Calculated properties

compound; space group; system; theory; remark; result
PbHg4CdZn3Sn3O16; P2; -; DFT (r2SCAN); -; heat of formation -1.22 eV atom⁻¹
orthorhombic MoO3(100)/tetragonal Ga2AsP(100) [zincblende (110)]; -; -; r2SCAN+rVV10; -; "work of separation (WoS) 0.483 J/m2; minimum atom–atom distance between film and substrate 1.98 angstrom; interfacial dipole 1.15 eV"
InGaAs (In content 12.5%)/Al0.875Ga0.125As0.6875P0.3125 heterojunction on a (001) In0.125Ga0.875As substrate; -; -; HSE06 with spin–orbit coupling; -; "band offset CBM(Al0.875Ga0.125As0.6875P0.3125) − CBM(In0.125Ga0.875As) 0.222 eV; band offset VBM(In0.125Ga0.875As) − VBM(Al0.875Ga0.125As0.6875P0.3125) 0.560 eV; calculated energy gap of In0.125Ga0.875As 1.05 eV; calculated energy gap of Al0.875Ga0.125As0.6875P0.3125 1.83 eV"
cubic Fe(111)/cubic GaAs(111)B, coincidence cell 3; -; -; r2SCAN+rVV10; this method failed a lab check: work of separation; work of separation (WoS) 3.22 J/m2
Na2Fe2GeO6; P43; -; r2SCAN+U; -; "G-modulus 21 GPa; tensile modulus 55 GPa"
F-43m AlAs(110) on Ia-3 Lu2O3(110); -; -; r2SCAN+rVV10; -; "work of separation (WoS) 1.10 J/m2; minimum atom–atom distance between film and substrate 1.79 angstrom; interfacial dipole 2.23 eV"
face-centered cubic Au(100)/tetragonal SnF4(001), coincidence cell 2; -; -; r2SCAN+rVV10; -; "minimum atom–atom distance between film and substrate 2.59 angstrom; interfacial dipole -1.75 eV"
In0.8125Ga0.1875As0.875Sb0.125/Al0.875Ga0.125As0.0625Sb0.9375 heterojunction on a (001) InAs substrate; -; -; HSE06 with spin–orbit coupling; -; "band offset CBM(Al0.875Ga0.125As0.0625Sb0.9375) − CBM(In0.8125Ga0.1875As0.875Sb0.125) 1.32 eV; band offset VBM(In0.8125Ga0.1875As0.875Sb0.125) − VBM(Al0.875Ga0.125As0.0625Sb0.9375) -0.0946 eV; calculated energy gap of In0.8125Ga0.1875As0.875Sb0.125 0.177 eV; calculated energy gap of Al0.875Ga0.125As0.0625Sb0.9375 1.41 eV"
β-MgPd3; -; -; DFT (r2SCAN); -; bulk modulus B_0 144 GPa
TaCo2Be; P4/mmm; -; DFT-PBEsol; -; heat of formation -0.22 eV atom⁻¹
V2W2Re; I4/mmm; -; DFT (r2SCAN); -; total magnetic moment per atom 0.00 μ_B/atom
trigonal SiTe2(0001)/cubic Li2Te(111); -; -; r2SCAN+rVV10; this method failed a lab check: work of separation; work of separation (WoS) 0.271 J/m2
Ta5B6; Cmmm; (111) surface; DFT (r2SCAN); -; specific surface energy 3.04 J/m2
Al0.6La0.4O0.91N0.39/4H-SiC; -; -; r2SCAN with hybrid band edges; a learned potential made the glass; valence band offset (VBO, barrier for holes from 4H-SiC into Al0.6La0.4O0.91N0.39) 0.716 eV
hexagonal GaN(11-20) on β-Mg2Si(111); -; -; r2SCAN+rVV10 with HSE06 band edges; -; "band offset VBM(GaN) − VBM(Mg2Si) -1.90 eV; band offset CBM(GaN) − CBM(Mg2Si) 0.763 eV"
Pnma ZrPtGe(001) on Cmc21 Cs2Se3(110); -; -; r2SCAN+rVV10; -; "minimum atom–atom distance between film and substrate 2.51 angstrom; interfacial dipole 1.79 eV"